Simulation summary

We ran DFT-r2SCAN on a Ga atom (bonded to 4 O; 2.48 Å from the defect) at an O vacancy holding two H (charge +2; as one H on metal and a hydroxyl; the missing O was bonded to 1 In, 1 Ga and 1 Zn; nearest metals Zn at 1.9 Å, Ga at 2.0 Å, In at 2.5 Å, Ga at 2.7 Å and Ga at 3.1 Å) in amorphous InGaZnO4 (remark: such values missed their lab check; a learned potential made the glass) and found that its quadrupole coupling C_Q of ⁷¹Ga is 27.8 MHz and its field-gradient asymmetry η is 0.16.